Relaxed structures from a DFT study of these cases:
- a Si vacancy with added H near the interface of HfO2 on Si(001)
- a Si vacancy near the interface of HfO2 on Si(001)

They can include metastable forms and reference structures, such as a clean host or a free molecule. Learned potentials proposed many of the starting structures, and made any amorphous part.

A periodic cell (H4Hf39O90Si103, charge +1, net moment 1 μB), relaxed in r2SCAN:
236
Lattice="10.8885 0 0 0 10.8885 0 -0.3885 -0.5417 31.6355" pbc="T T T"
O 1.266 4.145 0.246
O 1.385 9.349 0.156
Si 7.678 8.359 0.376
Si 0.21 10.47 0.425
Si 5.394 10.694 0.44
Si 2.462 3.048 0.533
Si 7.508 3.16 0.717
Si 5.88 4.948 0.731
Si 0.042 5.163 0.665
Si 2.441 8.207 0.68
Si 1.299 1.295 1.688
Si 9.378 9.447 1.693
Si 6.606 1.317 1.83
Si 9.371 3.988 1.924
Si 4.037 4.071 1.929
Si 6.757 6.768 1.895
Si 3.983 9.47 1.886
Si 1.206 6.725 1.968
Si 8.08 -0.042 3.108
Si 2.619 -0.006 3.182
Si 10.796 2.579 3.155
Si 5.35 8.1 3.23
Si 10.694 8.127 3.202
Si 5.3 2.634 3.284
Si 2.658 5.421 3.27
Si 8.126 5.445 3.286
Si 9.433 1.27 4.545
Si 1.271 3.99 4.531
Si 1.229 9.494 4.524
Si 6.74 9.489 4.524
Si 3.964 1.286 4.623
Si 6.717 4.041 4.58
Si 3.988 6.777 4.627
Si 9.458 6.768 4.651
Si 5.374 -0.071 5.922
Si 10.783 -0.063 5.931
Si 2.624 2.672 5.942
Si 8.1 2.663 5.916
Si -0.049 5.37 5.927
Si 2.599 8.144 5.928
Si 8.066 8.138 5.935
Si 5.358 5.398 5.956
Si 1.283 1.296 7.277
Si 6.727 1.303 7.285
Si 3.998 4.029 7.31
Si 9.484 4.011 7.286
Si 1.282 6.739 7.307
Si 6.719 6.781 7.299
Si 3.997 9.475 7.285
Si 9.43 9.466 7.306
Si 2.654 -0.044 8.643
Si 8.107 5.397 8.6
Si 8.075 -0.061 8.662
Si -0.01 2.667 8.653
Si 5.365 2.656 8.658
Si 2.652 5.39 8.681
Si -0.091 8.104 8.656
Si 5.34 8.124 8.667
Si 3.99 1.308 10.047
Si 9.517 1.282 9.951
Si 6.759 4.047 9.958
Si 9.445 6.723 10.006
Si 3.998 6.757 10.043
Si 1.308 9.466 9.989
Si 6.667 9.507 10.046
Si 1.361 3.992 10.08
Si 8.202 2.699 11.228
Si -0.018 -0.051 11.348
Si 5.373 5.357 11.348
Si 8.015 8.069 11.318
Si -0.029 5.38 11.353
Si 2.645 8.143 11.398
Si 5.323 0.003 11.463
Si 2.741 2.649 11.533
Si 6.805 1.48 12.611
Si 9.453 9.412 12.55
Si 9.5 4.02 12.682
Si 1.342 6.704 12.726
Si 6.664 6.715 12.726
Si 1.285 1.285 12.843
Si 4.216 4.005 12.913
Si 3.929 9.504 12.851
Si 8.128 -0.01 13.782
Si 10.628 7.94 13.924
Si 7.887 5.126 13.969
Si 2.745 5.369 14.137
Si 5.247 8.029 14.123
Si -0.072 2.699 14.159
Si 6.221 3.213 14.169
Si 2.482 -0.133 14.314
Si 6.716 9.566 15.058
Si 9.251 1.351 15.322
Si 9.307 6.57 15.359
Si 0.965 9.296 15.37
Si 1.344 4.077 15.517
Si 3.896 6.76 15.689
Si 7.244 2.356 16.22
Si 3.357 0.754 16.394
Si 8.051 8.267 16.411
H 6.344 4.843 16.508
Si 5.537 -0.101 16.643
Si 10.275 10.546 16.588
Si 0.241 5.803 16.685
Si 1.867 7.584 16.674
Si 2.887 3.025 17.009
O 6.544 1.138 17.113
Si 5.132 5.323 17.205
O 9.093 9.444 17.205
O 6.953 7.563 17.345
O 4.15 4.001 17.511
O 2.651 0.078 17.769
O 5.217 9.768 17.915
O -0.216 0.227 18.099
H 1.992 8.031 18.086
O -0.139 5.374 18.204
O 2.289 2.714 18.52
O 5.583 5.84 18.696
Hf 5.916 7.984 19.023
Hf 9.092 10.24 19.296
O 7.638 8.94 19.429
Hf 3.7 10.102 19.367
Hf 1.058 1.357 19.461
O 3.82 7.983 19.543
O 10.577 2.778 19.773
O 7.966 0.911 19.851
O 4.222 1.155 19.943
O 8.475 6.135 19.933
Hf 10.036 4.824 19.952
O 5.87 3.08 20.096
Hf 3.824 3.275 20.212
O 9.966 8.75 20.364
O 1.974 10.413 20.356
O 2.412 4.713 20.545
Hf 6.753 4.976 20.511
O 8.438 3.731 20.614
O 5.359 9.855 20.564
O 10.4 0.363 20.707
Hf 6.133 0.987 20.776
O 6.376 7.199 20.85
O 2.019 2.099 21.117
O 4.745 5.166 21.14
Hf 3.266 6.744 21.138
Hf 8.229 7.863 21.228
Hf 9.174 1.991 21.36
Hf 0.554 9.548 21.546
O 0.221 5.309 21.557
O 1.416 7.708 21.608
O 7.557 9.899 21.891
O 7.27 1.925 22.223
O 3.966 2.966 22.268
Hf 1.591 3.923 22.305
O 4.149 8.008 22.312
O -0.267 2.848 22.544
O 6.862 4.947 22.541
O 9.071 6.432 22.49
O 5.085 0.495 22.613
Hf 3.06 1.023 22.757
Hf 5.635 9.207 22.755
O 1.192 -0.063 23.032
O 2.983 5.571 22.968
O 10.162 8.804 23.037
Hf 0.091 6.781 23.058
Hf 4.932 4.606 23.253
O 7.343 8.014 23.308
O 9.265 0.735 23.353
O 2.032 2.362 23.755
Hf 8.519 9.797 23.781
Hf 0.168 1.519 24.075
Hf 6.69 1.571 24.136
O 0.816 5.077 24.08
Hf 7.778 6.04 24.07
O 5.885 3.314 24.449
O 1.582 7.778 24.377
O 6.588 10.432 24.414
O 3.24 -0.232 24.463
O 5.667 6.074 24.515
O 4.931 8.639 24.774
O 9.896 6.675 24.896
Hf 2.575 6.059 24.997
O 3.611 4.315 25.106
O 8.507 4.449 25.242
Hf 1.646 9.571 25.352
O 0.193 2.876 25.535
O 5.049 1.38 25.605
O 0.663 0.393 25.728
O 7.945 1.562 25.738
Hf 10.479 4.83 25.811
O 8.778 9.635 25.753
O 7.608 7.059 25.891
Hf 4.728 10.317 25.908
Hf 5.636 7.317 26.135
Hf 4.362 3.066 26.413
O 3.624 6.886 26.529
O 1.371 5.704 26.583
Hf 9.363 7.789 26.625
O 0.302 8.735 26.766
O 3.025 9.523 26.82
Hf 7.777 3.321 26.884
O 5.932 4.244 26.907
O 6.188 9.247 27.062
O 2.482 2.73 27.337
Hf 7.972 -0.115 27.356
Hf 0.461 1.844 27.364
O 9.761 3.409 27.373
O 9.855 6.015 27.554
O 9.797 0.526 27.868
O 4.462 0.343 27.977
O 7.058 1.718 28.014
O 6.095 6.773 28.141
Hf 2.318 6.693 28.177
O 8.859 8.935 28.258
O 1.415 0.245 28.523
O 4.717 2.981 28.745
O 3.661 5.304 28.702
Hf -0.09 9.757 28.717
O 7.81 4.337 28.767
Hf 5.843 4.926 28.903
Hf 3.114 9.961 28.883
O 1.621 8.498 29.022
O 0.517 2.976 29.093
Hf 10.077 4.637 29.058
O 6.91 -0.41 29.215
Hf 2.493 3.626 29.171
O 1.183 5.376 29.208
O 4.35 8.45 29.248
Hf 6.349 8.504 29.226
Hf 5.605 1.201 29.304
O 7.503 7.344 30.474
O 10.242 10.261 30.549
O 4.424 -0.049 30.663
O 2.812 2.393 30.717
O 5.368 4.854 30.813
H 7.312 2.287 30.866
O 9.793 5.106 30.951
H 2.694 6.998 31.145
O 6.114 8.999 31.555

A periodic cell (H4Hf39O90Si103, charge -3, net moment 1 μB), relaxed in r2SCAN:
236
Lattice="10.8885 0 0 0 10.8885 0 -0.3885 -0.5417 31.6355" pbc="T T T"
O 1.356 9.34 0.148
O 1.205 4.14 0.27
Si 7.656 8.378 0.382
Si 0.178 10.463 0.393
Si 5.402 10.727 0.449
Si 2.415 3.059 0.544
Si 7.468 3.167 0.743
Si 5.849 4.961 0.718
Si 10.879 5.178 0.65
Si 2.42 8.215 0.689
Si 1.249 1.298 1.682
Si 9.349 9.463 1.698
Si 6.572 1.33 1.871
Si 9.324 4.015 1.937
Si 3.995 4.088 1.923
Si 6.714 6.784 1.894
Si 3.956 9.5 1.879
Si 1.161 6.737 1.964
Si 8.044 -0.033 3.129
Si 2.571 0.002 3.184
Si 10.745 2.589 3.158
Si 5.302 8.114 3.234
Si 10.651 8.136 3.208
Si 5.237 2.648 3.292
Si 2.607 5.428 3.272
Si 8.067 5.461 3.304
Si 1.216 4.001 4.543
Si 1.178 9.506 4.533
Si 6.688 9.501 4.542
Si 3.897 1.302 4.639
Si 9.38 1.289 4.563
Si 6.644 4.05 4.585
Si 3.933 6.789 4.631
Si 9.404 6.79 4.667
Si 5.311 -0.057 5.939
Si 10.724 -0.053 5.945
Si 8.023 2.676 5.924
Si 10.781 5.383 5.946
Si 2.54 8.15 5.937
Si 2.549 2.679 5.972
Si 5.285 5.397 5.967
Si 8.008 8.152 5.963
Si 1.185 1.314 7.311
Si 6.662 1.316 7.313
Si 3.922 4.038 7.342
Si 9.395 4.03 7.286
Si 1.229 6.754 7.335
Si 6.653 6.773 7.302
Si 3.928 9.483 7.296
Si 9.373 9.488 7.338
Si 2.571 -0.036 8.649
Si 8.037 5.41 8.628
Si 8.013 -0.042 8.704
Si 5.297 2.67 8.693
Si 10.738 2.682 8.675
Si 2.574 5.396 8.729
Si 5.269 8.101 8.66
Si 10.734 8.114 8.689
Si 3.9 1.304 10.044
Si 6.696 4.066 10
Si 9.376 6.736 10.047
Si 1.234 9.485 10.026
Si 6.603 9.469 10.027
Si 9.386 1.341 10.051
Si 1.212 4.002 10.085
Si 3.966 6.742 10.086
Si -0.097 -0.007 11.386
Si 5.279 -0.03 11.4
Si 7.995 2.69 11.39
Si 5.323 5.336 11.43
Si 10.73 5.371 11.428
Si 2.59 8.133 11.404
Si 7.955 8.084 11.367
Si 2.643 2.709 11.476
Si 9.325 9.518 12.604
Si 6.378 1.592 12.689
Si 1.287 6.704 12.739
Si 1.249 1.339 12.835
Si 9.346 4.039 12.823
Si 6.65 6.709 12.814
Si 3.909 9.502 12.812
Si 4.225 3.829 12.883
Si 7.888 0.145 13.756
Si 10.662 8.09 13.923
Si 2.781 5.321 14.082
Si 5.235 8.068 14.145
Si -0.11 2.728 14.201
Si 2.563 -0.037 14.253
Si 7.924 5.3 14.251
Si 6.663 9.634 15.132
Si 9.169 1.362 15.29
Si 6.309 3.989 15.419
Si 9.444 6.726 15.373
Si 1.069 9.405 15.351
Si 1.393 4.087 15.526
Si 3.939 6.707 15.662
Si 3.337 0.765 16.347
Si 8.124 8.357 16.38
Si 10.306 -0.257 16.501
Si 1.974 7.648 16.609
Si 7.493 2.363 16.663
Si 0.352 5.874 16.667
Si 5.487 -0.05 16.774
Si 2.982 2.993 16.977
Si 5.245 5.208 17.116
O 9.176 9.501 17.181
O 6.535 1.131 17.296
O 7.042 7.645 17.326
O 4.133 4.038 17.715
H 8.17 2.921 17.871
O 10.582 0.443 17.987
H 2.135 8.09 18.017
O 5.202 9.782 18.049
O -0.011 5.438 18.195
O 2.346 2.671 18.5
O 5.8 5.795 18.583
Hf 6.008 7.999 18.991
Hf 9.229 10.242 19.264
Hf 1.021 1.401 19.363
O 7.737 8.977 19.423
O 3.91 7.914 19.579
Hf 3.679 10.031 19.597
O 1.648 10.3 19.557
O 10.569 2.828 19.755
O 8.059 0.893 19.855
O 4.279 1.11 19.895
Hf 10.116 4.861 19.909
O 8.592 6.18 19.861
O 5.937 3.046 20.036
Hf 3.878 3.244 20.068
O 10.129 8.764 20.278
Hf 6.818 5.002 20.409
O 2.457 4.643 20.504
O 8.486 3.788 20.581
O 5.456 9.805 20.637
Hf 6.209 0.986 20.715
O 10.478 0.396 20.752
O 6.522 7.184 20.79
O 4.802 5.114 21.028
O 2.034 1.985 21.056
Hf 3.327 6.654 21.106
Hf 8.397 7.873 21.163
Hf 9.215 2.031 21.305
Hf 0.86 9.604 21.434
O 0.301 5.273 21.53
O 1.498 7.657 21.576
O 2.945 10.113 21.593
O 7.625 9.885 21.893
O 7.327 1.973 22.139
O 3.98 2.942 22.185
Hf 1.659 3.815 22.254
O 4.394 7.697 22.333
O 9.116 6.352 22.436
O -0.245 2.827 22.544
O 6.882 4.961 22.477
O 5.249 0.562 22.623
Hf 3.205 0.922 22.66
Hf 5.692 9.13 22.682
O 10.142 8.728 22.831
O 3.024 5.461 22.933
Hf 0.141 6.768 22.974
Hf 4.992 4.536 23.166
O 1.029 -0.272 23.269
O 7.392 7.974 23.283
O 9.184 0.78 23.421
O 2.025 2.254 23.667
Hf 8.602 9.756 23.704
Hf 6.791 1.508 24.032
Hf 7.8 6.021 23.998
Hf 0.192 1.483 24.055
O 0.848 5.049 24.05
O 5.98 3.254 24.344
O 1.621 7.734 24.342
O 3.3 -0.234 24.445
O 6.628 10.381 24.416
O 5.688 5.992 24.508
O 4.951 8.59 24.742
O 9.924 6.664 24.842
Hf 2.607 5.994 24.924
O 3.637 4.231 25.084
O 8.527 4.423 25.203
Hf 1.656 9.604 25.201
O 0.221 2.861 25.522
O 5.118 1.366 25.581
Hf 10.495 4.809 25.747
O 8.819 9.613 25.706
O 0.724 0.413 25.786
O 7.962 1.515 25.768
Hf 4.796 10.293 25.832
O 7.628 7.022 25.862
Hf 5.65 7.265 26.076
Hf 4.35 2.994 26.399
O 1.393 5.642 26.533
O 3.639 6.825 26.492
Hf 9.391 7.775 26.553
O 0.326 8.729 26.707
O 3.057 9.494 26.741
Hf 7.775 3.288 26.824
O 5.915 4.181 26.884
O 6.22 9.215 27.04
Hf 7.985 -0.123 27.297
Hf 0.457 1.828 27.336
O 2.48 2.692 27.341
O 9.752 3.379 27.347
O 9.886 5.996 27.509
O 4.486 0.34 27.923
O 9.808 0.491 27.853
O 7.099 1.719 28.033
Hf 2.294 6.642 28.094
O 6.076 6.742 28.116
O 8.883 8.892 28.216
O 1.425 0.217 28.536
O 7.809 4.343 28.729
O 3.647 5.286 28.69
Hf -0.082 9.716 28.661
Hf 3.112 9.921 28.726
O 4.709 2.957 28.765
Hf 5.834 4.892 28.867
Hf 10.058 4.619 29.009
O 1.639 8.445 28.96
O 0.503 2.965 29.087
O 6.936 -0.433 29.179
Hf 2.477 3.609 29.158
O 1.173 5.352 29.181
Hf 6.378 8.49 29.17
Hf 5.619 1.171 29.272
O 4.404 8.51 29.282
O 7.499 7.362 30.486
O 10.225 10.217 30.509
O 4.494 0.033 30.694
O 2.765 2.414 30.732
O 5.381 4.854 30.794
H 7.289 2.281 30.901
O 9.77 5.095 30.916
H 2.679 6.994 31.166
O 6.12 9.029 31.591

A periodic cell (H4Hf39O90Si103, charge -4), relaxed in r2SCAN:
236
Lattice="10.8885 0 0 0 10.8885 0 -0.3885 -0.5417 31.6355" pbc="T T T"
O 1.322 9.323 0.15
O 1.196 4.137 0.252
Si 7.622 8.359 0.382
Si 0.161 10.462 0.408
Si 5.336 10.685 0.427
Si 2.406 3.059 0.55
Si 7.428 3.155 0.741
Si 5.824 4.954 0.728
Si 10.871 5.17 0.663
Si 2.383 8.2 0.706
Si 1.235 1.296 1.683
Si 9.317 9.457 1.685
Si 6.523 1.302 1.832
Si 9.306 4 1.923
Si 3.974 4.089 1.929
Si 6.693 6.772 1.897
Si 3.921 9.484 1.889
Si 1.133 6.725 1.984
Si 8.02 -0.033 3.097
Si 10.719 2.579 3.14
Si 2.55 0.001 3.179
Si 5.278 8.101 3.227
Si 10.611 8.13 3.196
Si 5.209 2.626 3.267
Si 2.589 5.426 3.274
Si 8.055 5.452 3.289
Si 1.19 3.991 4.533
Si 1.15 9.498 4.522
Si 6.668 9.5 4.521
Si 3.883 1.289 4.637
Si 9.359 1.28 4.551
Si 6.62 4.037 4.559
Si 3.917 6.779 4.635
Si 9.382 6.782 4.666
Si 5.294 -0.059 5.921
Si 10.697 -0.055 5.929
Si 8.015 2.667 5.905
Si 5.266 5.386 5.944
Si 10.766 5.379 5.928
Si 2.524 8.144 5.921
Si 7.988 8.144 5.943
Si 2.534 2.669 5.956
Si 1.169 1.303 7.293
Si 6.653 1.308 7.295
Si 3.914 4.024 7.324
Si 9.391 4.013 7.264
Si 1.22 6.742 7.319
Si 6.641 6.758 7.286
Si 3.917 9.479 7.277
Si 9.36 9.474 7.317
Si 2.565 -0.044 8.628
Si 8.035 5.402 8.604
Si 5.258 8.092 8.64
Si 8.007 -0.047 8.679
Si 5.287 2.659 8.672
Si 10.725 2.671 8.655
Si 2.568 5.386 8.71
Si 10.724 8.103 8.666
Si 3.888 1.3 10.027
Si 9.376 1.33 10.036
Si 6.691 4.056 9.977
Si 9.364 6.734 10.028
Si 1.226 9.475 10.009
Si 6.59 9.471 10.003
Si 1.197 3.998 10.07
Si 3.959 6.736 10.069
Si 7.946 8.084 11.344
Si -0.1 -0.014 11.37
Si 5.263 -0.033 11.385
Si 7.984 2.68 11.377
Si 5.324 5.334 11.406
Si 10.719 5.37 11.412
Si 2.583 8.124 11.39
Si 2.64 2.711 11.461
Si 9.334 9.496 12.587
Si 6.376 1.574 12.685
Si 1.294 6.683 12.731
Si 1.246 1.335 12.82
Si 9.342 4.031 12.807
Si 6.648 6.708 12.794
Si 3.902 9.494 12.801
Si 4.241 3.819 12.858
Si 7.895 0.128 13.745
Si 10.67 8.07 13.915
Si 2.791 5.303 14.078
Si 5.233 8.062 14.133
Si 2.557 -0.043 14.246
Si -0.112 2.724 14.189
Si 7.921 5.301 14.233
Si 6.662 9.627 15.126
Si 9.166 1.358 15.28
Si 1.06 9.4 15.346
Si 6.296 4.002 15.405
Si 9.442 6.72 15.369
Si 1.394 4.078 15.525
Si 3.938 6.703 15.656
Si 3.334 0.76 16.345
Si 8.125 8.356 16.377
Si 10.301 -0.256 16.502
Si 7.479 2.361 16.638
Si 1.97 7.644 16.604
Si 0.351 5.868 16.666
Si 5.486 -0.057 16.769
Si 2.988 2.991 16.98
Si 5.247 5.212 17.119
O 9.172 9.503 17.186
O 6.531 1.13 17.284
O 7.053 7.641 17.334
O 4.141 4.035 17.721
H 8.151 2.935 17.844
O 10.587 0.439 17.991
H 2.141 8.079 18.015
O 5.21 9.781 18.053
O -0.008 5.434 18.198
O 2.355 2.674 18.507
O 5.805 5.794 18.59
Hf 6.017 7.998 18.994
Hf 9.234 10.243 19.271
Hf 1.029 1.403 19.366
O 7.744 8.977 19.431
O 3.92 7.92 19.589
Hf 3.692 10.038 19.606
O 1.659 10.305 19.567
O 10.576 2.83 19.759
O 8.065 0.897 19.864
O 4.29 1.117 19.901
Hf 10.128 4.863 19.918
O 8.604 6.18 19.873
O 5.945 3.051 20.053
Hf 3.885 3.249 20.076
O 10.134 8.77 20.294
Hf 6.829 5.006 20.421
O 2.469 4.653 20.512
O 8.497 3.79 20.593
O 5.469 9.815 20.649
Hf 6.217 0.994 20.731
O 10.486 0.4 20.756
O 6.533 7.182 20.792
O 4.814 5.122 21.041
O 2.041 1.992 21.061
Hf 3.342 6.665 21.121
Hf 8.402 7.879 21.176
Hf 9.227 2.033 21.317
Hf 0.872 9.614 21.447
O 0.314 5.281 21.54
O 1.511 7.666 21.585
O 2.959 10.117 21.6
O 7.642 9.887 21.901
O 7.34 1.973 22.159
O 3.982 2.954 22.193
Hf 1.674 3.825 22.265
O 4.411 7.708 22.346
O 9.132 6.364 22.449
O 6.895 4.963 22.49
O 5.253 0.572 22.634
O -0.233 2.836 22.55
Hf 3.208 0.926 22.675
Hf 5.705 9.148 22.702
O 3.035 5.474 22.945
O 10.166 8.741 22.851
Hf 0.158 6.778 22.988
Hf 5 4.548 23.178
O 1.054 -0.244 23.267
O 7.404 7.978 23.287
O 9.205 0.784 23.431
O 2.038 2.271 23.678
Hf 8.617 9.763 23.718
Hf 7.82 6.025 24.013
Hf 0.205 1.498 24.068
Hf 6.801 1.512 24.056
O 0.864 5.061 24.066
O 1.64 7.75 24.35
O 5.964 3.251 24.355
O 6.648 10.386 24.412
O 3.314 -0.221 24.459
O 5.712 5.999 24.52
O 4.967 8.605 24.758
Hf 2.621 6.013 24.946
O 9.944 6.673 24.855
O 3.653 4.253 25.099
O 8.546 4.431 25.226
Hf 1.669 9.614 25.23
O 0.242 2.878 25.534
O 5.141 1.363 25.612
O 8.825 9.623 25.72
O 0.734 0.428 25.791
O 7.976 1.522 25.782
Hf 10.52 4.827 25.77
O 7.652 7.04 25.864
Hf 4.788 10.297 25.868
Hf 5.676 7.277 26.088
Hf 4.38 3.009 26.405
O 3.666 6.848 26.497
O 1.418 5.68 26.558
Hf 9.414 7.788 26.571
O 0.338 8.748 26.707
O 3.054 9.524 26.767
Hf 7.808 3.287 26.855
O 5.95 4.178 26.897
O 6.227 9.215 27.058
Hf 8.001 -0.133 27.326
Hf 0.48 1.84 27.349
O 2.51 2.7 27.349
O 9.785 3.396 27.363
O 9.902 6.012 27.525
O 9.821 0.512 27.861
O 4.507 0.332 27.951
O 7.112 1.705 28.055
Hf 2.364 6.682 28.131
O 6.115 6.734 28.116
O 8.909 8.912 28.225
O 1.44 0.236 28.545
O 7.837 4.333 28.747
O 3.69 5.282 28.679
Hf -0.066 9.735 28.686
O 4.739 2.951 28.776
Hf 3.126 9.947 28.797
Hf 5.868 4.89 28.889
Hf 10.107 4.639 29.03
O 1.632 8.474 28.98
O 0.537 2.983 29.092
O 6.931 -0.452 29.206
Hf 2.512 3.619 29.169
O 1.219 5.376 29.19
O 4.335 8.404 29.2
Hf 6.33 8.475 29.196
Hf 5.641 1.169 29.304
O 7.474 7.345 30.479
O 10.229 10.241 30.517
O 4.407 -0.073 30.624
O 2.777 2.415 30.739
O 5.375 4.861 30.8
H 7.241 2.282 30.886
O 9.784 5.114 30.919
H 2.644 6.985 31.178
O 6.051 8.981 31.54

A periodic cell (H4Hf39O90Si103, charge -3, net moment 1 μB), relaxed in HSE06:
236
Lattice="10.8885 0 0 0 10.8885 0 -0.3885 -0.5417 31.6355" pbc="T T T"
O 6.578 9.631 0.057
O 1.413 9.374 0.171
O 1.237 4.156 0.311
Si 7.686 8.409 0.419
Si 0.214 10.471 0.407
Si 2.432 3.06 0.58
Si 5.515 10.805 0.564
Si 5.892 4.957 0.746
Si 0.019 5.194 0.669
Si 2.475 8.256 0.724
Si 7.523 3.184 0.815
Si 1.266 1.309 1.716
Si 9.397 9.471 1.732
Si 4.033 4.086 1.946
Si 6.741 6.8 1.913
Si 4.008 9.546 1.913
Si 6.66 1.37 1.996
Si 9.367 4.047 1.987
Si 1.204 6.76 1.974
Si 2.601 0.023 3.216
Si 8.117 -0.028 3.194
Si 10.78 2.607 3.196
Si 10.694 8.146 3.236
Si 2.644 5.441 3.284
Si 8.094 5.488 3.335
Si 5.335 8.134 3.259
Si 5.271 2.675 3.352
Si 9.431 1.306 4.612
Si 1.256 4.019 4.566
Si 6.679 4.079 4.624
Si 3.965 6.804 4.649
Si 1.213 9.521 4.559
Si 6.726 9.51 4.572
Si 3.923 1.319 4.676
Si 9.436 6.809 4.695
Si 5.341 -0.049 5.961
Si 10.768 -0.042 5.98
Si 2.578 2.698 6.001
Si 8.053 2.69 5.95
Si 5.314 5.42 5.996
Si 10.811 5.395 5.964
Si 2.57 8.161 5.956
Si 8.04 8.165 5.992
Si 1.221 1.329 7.338
Si 6.687 1.33 7.331
Si 9.425 4.044 7.308
Si 1.255 6.767 7.35
Si 6.681 6.789 7.328
Si 3.957 9.491 7.316
Si 3.951 4.055 7.365
Si 9.401 9.504 7.36
Si 8.06 5.417 8.644
Si 2.603 -0.025 8.667
Si 8.035 -0.029 8.717
Si 5.32 2.68 8.709
Si 10.765 2.692 8.694
Si 2.595 5.408 8.744
Si 5.292 8.11 8.682
Si 10.758 8.124 8.702
Si 6.719 4.072 10.014
Si 1.257 9.496 10.032
Si 6.623 9.485 10.037
Si 3.926 1.315 10.062
Si 9.407 1.351 10.06
Si 1.241 4.01 10.099
Si 3.985 6.747 10.102
Si 9.399 6.745 10.053
Si -0.079 0 11.386
Si 5.304 -0.017 11.413
Si 8.01 2.688 11.396
Si 5.34 5.335 11.442
Si -0.141 5.376 11.43
Si 2.606 8.143 11.407
Si 7.973 8.092 11.362
Si 2.675 2.723 11.494
Si 9.339 9.524 12.597
Si 6.385 1.614 12.706
Si 1.298 6.713 12.736
Si 1.261 1.35 12.83
Si 9.357 4.045 12.815
Si 6.665 6.722 12.803
Si 3.921 9.512 12.809
Si 4.258 3.836 12.922
Si 7.895 0.143 13.731
Si 10.663 8.091 13.909
Si 2.783 5.33 14.067
Si 5.239 8.069 14.132
Si 2.562 -0.035 14.245
Si -0.106 2.732 14.19
Si 7.929 5.308 14.23
Si 6.66 9.641 15.111
Si 9.162 1.366 15.265
Si 1.06 9.411 15.333
Si 6.272 4.006 15.354
Si 9.441 6.733 15.354
Si 1.391 4.098 15.507
Si 3.933 6.714 15.641
Si 3.313 0.759 16.348
Si 8.115 8.362 16.357
Si 10.292 -0.254 16.481
Si 7.458 2.371 16.593
Si 0.348 5.882 16.643
Si 1.969 7.654 16.582
Si 5.47 -0.05 16.75
Si 2.974 2.998 16.957
Si 5.233 5.212 17.085
O 6.513 1.144 17.241
O 9.166 9.504 17.162
O 7.035 7.656 17.306
O 4.126 4.039 17.679
H 8.118 2.957 17.798
O 10.569 0.436 17.969
H 2.137 8.089 17.99
O 5.192 9.792 18.036
O -0.027 5.448 18.168
O 2.341 2.676 18.481
O 5.795 5.791 18.553
Hf 5.998 8 18.969
Hf 9.215 10.234 19.24
Hf 1.015 1.393 19.331
O 7.727 8.968 19.414
O 1.633 10.295 19.542
O 3.897 7.914 19.564
Hf 3.666 10.028 19.585
O 10.562 2.826 19.727
O 8.041 0.878 19.835
O 4.259 1.107 19.901
Hf 10.103 4.859 19.875
O 8.582 6.175 19.856
O 5.912 3.039 20.038
Hf 3.858 3.243 20.057
O 10.11 8.763 20.266
Hf 6.8 5.002 20.391
O 8.47 3.783 20.531
O 2.439 4.644 20.494
O 5.439 9.805 20.627
O 10.465 0.394 20.721
Hf 6.192 0.984 20.703
O 6.509 7.177 20.764
O 2.018 1.988 21.028
O 4.783 5.109 21.008
Hf 3.308 6.646 21.089
Hf 8.382 7.863 21.149
Hf 9.203 2.033 21.255
Hf 0.837 9.592 21.41
O 0.274 5.259 21.512
O 1.473 7.648 21.564
O 2.917 10.114 21.576
O 7.603 9.861 21.891
O 7.333 1.955 22.116
O 3.945 2.946 22.169
Hf 1.633 3.803 22.233
O 4.374 7.688 22.312
O 9.091 6.345 22.432
O -0.271 2.803 22.522
O 6.86 4.964 22.456
O 5.238 0.573 22.606
Hf 3.193 0.926 22.629
Hf 5.673 9.113 22.665
O 10.113 8.71 22.814
O 3.005 5.449 22.921
Hf 0.114 6.752 22.961
Hf 4.977 4.528 23.15
O 0.992 -0.301 23.259
O 7.365 7.959 23.278
O 9.155 0.756 23.442
O 1.994 2.233 23.635
Hf 8.576 9.732 23.696
Hf 0.164 1.466 24.035
Hf 6.783 1.5 24.008
O 0.822 5.033 24.034
Hf 7.771 6.008 23.992
O 5.977 3.24 24.296
O 1.592 7.704 24.331
O 3.283 -0.245 24.412
O 6.591 10.373 24.4
O 5.666 5.975 24.502
O 4.936 8.567 24.726
O 9.891 6.639 24.833
Hf 2.58 5.961 24.906
O 3.622 4.207 25.079
Hf 1.625 9.592 25.149
O 8.496 4.405 25.198
O 0.183 2.837 25.507
O 5.094 1.369 25.581
Hf 10.458 4.784 25.733
O 8.771 9.584 25.699
O 0.712 0.403 25.764
O 7.921 1.498 25.77
Hf 4.793 10.284 25.785
O 7.595 6.996 25.869
Hf 5.619 7.248 26.077
Hf 4.307 2.973 26.416
O 1.365 5.593 26.51
O 3.605 6.788 26.488
Hf 9.367 7.755 26.54
O 0.286 8.73 26.674
O 3.048 9.452 26.669
Hf 7.743 3.276 26.828
O 5.881 4.157 26.887
O 6.172 9.193 27.028
Hf 7.965 -0.126 27.285
Hf 0.429 1.808 27.319
O 2.44 2.67 27.349
O 9.728 3.365 27.336
O 9.875 5.976 27.502
O 9.792 0.462 27.845
O 4.448 0.322 27.925
O 7.105 1.716 28.049
Hf 2.237 6.57 28.07
O 6.001 6.741 28.141
O 8.869 8.87 28.207
O 1.4 0.178 28.51
Hf 3.058 9.87 28.606
O 7.781 4.346 28.715
O 3.605 5.25 28.71
Hf -0.118 9.69 28.655
O 4.676 2.936 28.757
Hf 5.79 4.869 28.872
O 1.617 8.386 28.899
Hf 10.019 4.591 29.009
O 6.929 -0.446 29.14
O 0.462 2.927 29.081
Hf 2.433 3.568 29.177
O 1.136 5.301 29.176
Hf 6.362 8.493 29.175
Hf 5.601 1.148 29.268
O 4.415 8.64 29.38
O 7.481 7.401 30.516
O 10.25 10.189 30.52
O 2.737 2.392 30.753
O 5.411 4.804 30.81
O 4.7 0.213 30.861
O 9.786 5.064 30.927
H 7.36 2.269 30.989
H 2.73 7.031 31.202
